{"formula": "Ra4As3PH4", "sg": "R3m, #160", "xc": "r2SCAN+D3(BJ)", "remark": "doubtful: it includes the strain energy of another functional's geometry", "energy of mixing from RaAsH and RaPH in the R3m structure [meV/atom]": 1.739}